Calculated properties

## Ag2F8GeSr (P2/m, monoclinic), (001) facet, terminated by half a plane of Ag over F
r2SCAN results
computed E_g,surf: 2.19 eV

## Al2Mg2Se5 (P-3m1, trigonal), (0001) facet, terminated by Se over Al
r2SCAN+rVV10 results
computed E_g,surf: 1.82 eV

## AgBa2O6Te (I4/m, tetragonal), (112) facet, terminated by O over O and O
r2SCAN results
computed E_g,surf: 0.44 eV

## Ca2Sb2S5 (P21/c), (100) surface, ending in S over Ca
r2SCAN+rVV10 results
computed E_g,surf: 1.63 eV

## Cu2O2Sr (I41/amd, tetragonal), (100) facet, terminated by half a plane of Cu over SrCuO2
r2SCAN results
computed E_g,surf: 1.31 eV

## wurtzite-derived Mg2N3P, (010) facet, terminated by N over Mg2P
r2SCAN results
computed E_g,surf: 2.98 eV

## Cu2S2Se2SiZn (C2, monoclinic), (001) facet, terminated by half a plane of Zn over Se
r2SCAN results
computed E_g,surf: 1.24 eV

## ErLaS3 (P21/m, monoclinic), (10-3) facet, terminated by S over Er, ErS, LaS and S
r2SCAN results
remark: 4f levels left out
computed E_g,surf: 0.94 eV